Calculated properties

formula	symmetry	functional	average Fermi velocity [10⁵ m/s]
B2 PdCu	Pm-3m	SCAN	4.133